Calculated properties

Q: What does r2SCAN+U, at 300 K with vibrations give for LaCu3Cr4O12 (Im-3)?
A: The r2SCAN+U volume at 300 K including vibrational effects is 9.91 Å³ per atom.